Q: What does r²SCAN+D4 give for the (001) surface of Ti2Nb4N3Cl5F in P-1?
A: The E_surf is 0.1 J/m².